Calculated properties

[DFT-LDA] BiSb2Te4 [R-3m, no. 166]: volume = 31.6 Å³ per atom